Calculated properties

compound	space group	system	functional	result	measured
strontium scandium telluride (SrScTe3)	C2/m	-	HSE	calculated band gap 1.66 eV	-
lithium selenoindate (LiInSe2)	I-42d	on the lattice of LiGaSe2	evGW0@r2SCAN	calculated smallest direct gap 3.309 eV	unstrained LiInSe2 (orthorhombic, Pna21): band gap 2.86 eV (direct)
MgCd3Se2S2	Cmm2	-	GGA-PBEsol	hole mass (harmonic mean over directions) 0.331 m_e; highest zone-centre vibration of the computed cell 326.8 cm⁻¹; energy of mixing from MgCd3S4 and MgCd3Se4 in the P-43m structure 5.861 meV/atom; shear modulus (Hill average) 16.22 GPa; Young's modulus (Hill average) 44.32 GPa; Poisson's ratio (Hill average) 0.366	-
Cu2ZnCdV2O8	C2/m	+4.5% biaxial strain in the (001) plane, other dimensions held	r²SCAN	calculated band gap 1.24 eV	-